DFT results

With CCSD(T) on pairs of molecules (with Hartree-Fock, MP2 and D4 for the rest), we obtain for elemental phosphorus [C2/m] a lattice energy by CCSD(T) of 68.0 kJ/mol. Calculations on trichloromethane [Pnma] with CCSD(T) on pairs of molecules (with Hartree-Fock, MP2 and D4 for the rest) yield a lattice energy by CCSD(T) of 48.7 kJ/mol.